Simulation summary

When a molybdenum interstitial defect in m-HfO$_2$ (spin state with total moment 1 μB for defect charge +1 and 0 μB for defect charge 0) is calculated with hybrid DFT (HSE06) (remark: the spin is unsure; such barriers missed their lab check, and real ones can be far lower), the classical capture barrier from the configuration-coordinate curves (electron capture at charge +1) is 0.09 eV and the Marcus capture barrier (electron capture at charge +1) is 0.07 eV.
We ran DD-r2SCAN on interstitial Rh in β-Si3N4 (P63/m) (net spin 2 μB at charge +1 and 1 μB at charge 0) (remark: from an extrapolated curve; such barriers missed their lab check, and real ones can be far lower) and found that its classical capture barrier from the configuration-coordinate curves (hole capture at charge 0) is 1.69 eV.